Calculated properties

## K3BiO4 (Pmn21)
r2SCAN+rVV10 results
magnetic moment per atom: 0.00 Bohr magnetons per atom

## intermetallic CaTlGa (No. 187)
GGA-PBE results
magnetic moment per atom: 0.00 Bohr magnetons per atom